DFT results

Ba3Ca3CdAu4 in Cm by PET-MAD-S 1.6 (machine-learned potential) => V/N 31.3 Å^3/atom